Calculated properties

Compound; System; Functional; Remark; Average reaction energy per molecule [eV]
non-crystalline HfO₂ with 6.7 surface OH groups per square nanometer; full inhibitor layer of p-toluidine (bound by toluidine + OH* → C7H8N* + H2O), 1.19 nm² cell, 4.2 molecules per nm²; ωB97M-V//r2SCAN+rVV10; "r2SCAN+rVV10 missed its lab check on layers' densities and losses; one patch of a glass that a learned potential made; the full layer is unfavourable at 200 °C and 100 Pa"; 0.16